Calculated properties

crystal & symmetry & method & remark & heat of formation [eV per atom] \\
\hline
NbTi$_2$SiC$_4$ & P3m1, trigonal & rMS-RPBEl & doubtful: it includes the strain energy of another functional's geometry & -0.1 \\